Calculations on interstitial O at the Σ11 (113)[1-10] symmetric tilt grain boundary in fluorite NiSi2 (one solute atom per 0.72 nm²) with r²SCAN (remark: not checked against measurements; it's nearly two separate defects in one place) yield an interstitial segregation energy from bulk NiSi2 at the lowest-energy segregation site (negative if exothermic) of -1.93 eV.
Calculations on interstitial N at the coincidence interface of Si-terminated NiSi2(111) with N-terminated TiN(111) (energetically preferred interstitial site, solute coverage of one atom per 0.88 nm², surface unit cells matched 7:12, relative rotation 10.9°, -2.8% and -2.8% strain on TiN) with r²SCAN (remark: not checked against measurements; an idealized interface, with no sites tried inside the TiN) yield an E_seg relative to a bulk NiSi2 interstitial site (negative = bound) of -1.91 eV.